Crystal & System & Method & Result \\
\hline
isolated neutral Ag–La diatomic system & lowest electronic state found, unrestricted calculation & scalar-relativistic r²SCAN & Nα − Nβ at R = 0.35 Å 2; Nα − Nβ at R = 0.4 Å 2; Nα − Nβ at R = 0.45 Å 2; Nα − Nβ at R = 0.5 Å 2; Nα − Nβ at R = 0.7 Å 0.00; Nα − Nβ at R = 0.8 Å 4 \\
isolated neutral B–Ba diatomic system & lowest electronic state found, unrestricted calculation & scalar-relativistic r²SCAN & Nα − Nβ at R = 1.6 Å 1; Nα − Nβ at R = 1.8 Å 1; Nα − Nβ at R = 2 Å 3; Nα − Nβ at R = 2.2 Å 3 \\